DFT results

## thermal ALD of Ru on Ru(0001) from Ru(EtCp)(dmpd), then O3, then H2, doses: 10 Pa for 2 s then 100 Pa for 10 s then 100 Pa for 10 s, with 5 s purges, dmpd: 2,4-dimethylpentadienyl
a mean-field microkinetic model on RPBE//rev-vdW-DF2 (worse than guessing on published processes) results
remark: this model missed its lab check; the model has no sink for the precursor's carbon, so any that stays limits growth; no growth of Ru, with solid RuO2 favoured; that may be false, as this functional puts deposition too far uphill
net Ru growth per cycle (100 °C): 0.00 atoms/nm²